We ran PBEsol on HSE06 geometries on B on Al's site next to Be on Al's site in wurtzite AlN (P63mc) (charge 0, spin 1/2, about C1 symmetry, nucleus: N with 4 Al at 1.87 to 1.90 Å, 2.93 Å from the atom with the most spin) and found that its a_iso(¹⁴N) is 1.25 MHz, its ¹⁴N anisotropic hyperfine constant b (A∥ = a + 2b) is 1.73 MHz, its ¹⁴N quadrupole coupling constant e²qQ/h is -0.10 MHz and its site spin magnetisation (Voronoi-cell integration) is 0.031 electrons.